Calculated properties

crystal, symmetry, theory, remark, energy of mixing from KH2N and KH2P in the P21/m structure [meV/atom]
K2H4PN, Pm, r2SCAN, doubtful: the cell and its end members may not have kept one structure, 16.50